Simulation summary

According to transition-state theory on HSE06-D3(BJ)//r2SCAN+rVV10, the reaction O-H* + HfCp(NMe2)3 → O-Hf(C5H5)(NMe2)2* + HNMe2 (HfCp(NMe2)3 = (cyclopentadienyl)tris(dimethylamido)hafnium) at a full inhibitor layer of acetic acid (bound by AcOH + OH* → C2H3O2* + H2O; 3.4 per nm²), less one molecule per cell, on amorphous SiO2 with 4.1×10¹⁴ OH/cm² (1.45 nm² periodic slab, gas held at 10 Pa) (remark: not checked against measurements; from a constrained structure, not a true saddle; one patch of a glass that a learned potential made; the slab has a lower form; with estimated vibrations) has a log10 of the net rate per site in s⁻¹ at 150 °C, for this reaction in the absence of competing ones of -3.2, a log10 of the net rate per site in s⁻¹ at 250 °C, for this reaction in the absence of competing ones of -3.6 and a log10 of the net rate per site in s⁻¹ at 350 °C, for this reaction in the absence of competing ones of -3.8.